When neutral Va_Mo in CrMo2NPt in P4/mmm (30-atom host supercell) is calculated with PBEsol, the electronic DOS in a window of about ±0.4 eV centered on the Fermi energy is 0.917 states/eV per atom, the spin polarisation near the Fermi level is -1.61 %, the total spin magnetic moment of the cell is 4.269 μB and the largest local spin magnetic moment μ_spin is 0.976 μB.
When neutral H_i in RuSn2Zr6 in P-62m (27-atom host supercell) is calculated with SOGGA, the electronic DOS in a window of about ±0.4 eV centered on the Fermi energy is 0.955 states/eV per atom.
We ran optB88-vdW on Ga_Zn in In2TiZn in P4/mmm (1 out of 8) and found that its electronic DOS in a window of about ±0.4 eV centered on the Fermi energy is 0.451 states/eV per atom.
When Al2N8Sn3Zn3 in Pm is calculated with HSE06, the electronic DOS in a window of about ±0.4 eV centered on the Fermi energy is 0.065 states/eV per atom.
When Li_Ag in AgAl4 in I4/mmm (1 out of 5) is calculated with r²SCAN+rVV10 (remark: doubtful), the electronic DOS in a window of about ±0.4 eV centered on the Fermi energy is 0.314 states/eV per atom.
When D03-ordered AlFe3 is calculated with v2-sregTM, the electronic DOS in a window of about ±0.4 eV centered on the Fermi energy is 0.931 states/eV per atom, the spin polarisation near the Fermi level is -37.01 % and the largest local spin magnetic moment μ_spin is 2.329 μB. Measurements on AlFe3 (Fm-3m) find an ordered moment of 2.14 μB (ordered bcc, for Fe, Fe site with eight Fe neighbours).
When In substituting for Ta in 3R-TaSe2 in R3m (14.3% In) is calculated with r²SCAN+D3(BJ), the electronic DOS in a window of about ±0.4 eV centered on the Fermi energy is 0.485 states/eV per atom.
We ran r²SCAN-L on a neutral Ga vacancy in InGaS2 in I4/mcm (32-atom cell) and found that its electronic DOS in a window of about ±0.4 eV centered on the Fermi energy is 0.340 states/eV per atom.
When Mn_Ge in D03 Fe3Ge (1 out of 8) is calculated with PBEsol, the electronic DOS in a window of about ±0.4 eV centered on the Fermi energy is 0.942 states/eV per atom, the spin polarisation near the Fermi level is 6.41 %, the total spin magnetic moment of the cell is 44.29 μB and the largest local spin magnetic moment μ_spin is 2.555 μB.
We ran r²SCAN on neutral Va_Y in In5PdY3 in P31m (27-atom host supercell) and found that its electronic DOS in a window of about ±0.4 eV centered on the Fermi energy is 0.384 states/eV per atom.
We ran r²SCAN on neutral Si_Ir in IrLaPSi in P4/nmm (32-atom host supercell) and found that its electronic DOS in a window of about ±0.4 eV centered on the Fermi energy is 0.327 states/eV per atom.
We ran r²SCAN on Co3Ru3Ta2 in P-4m2 and found that its electronic DOS in a window of about ±0.4 eV centered on the Fermi energy is 1.018 states/eV per atom.
When AlLa9Sn2 in P4/mmm is calculated with vdW-DF3-opt1, the electronic DOS in a window of about ±0.4 eV centered on the Fermi energy is 1.247 states/eV per atom.
We ran PBEsol on Ag_Cu in BaBiCu in P-6m2 (1 out of 8) and found that its electronic DOS in a window of about ±0.4 eV centered on the Fermi energy is 0.345 states/eV per atom.
We ran r²SCAN+rVV10 on Fe substituting for Ni (9-fold site) in Mg3TiNi4 in P4/mmm (1 in 16) and found that its electronic DOS in a window of about ±0.4 eV centered on the Fermi energy is 0.560 states/eV per atom.
We ran r²SCAN on N_O (next to 4 Eu) in pyrochlore Eu2Hf2O7 (1 out of 28) and found that its electronic DOS in a window of about ±0.4 eV centered on the Fermi energy is 0.247 states/eV per atom, its spin polarisation near the Fermi level is 98.34 %, its total spin magnetic moment of the cell is 47 μB and its largest local spin magnetic moment μ_spin is 6.074 μB.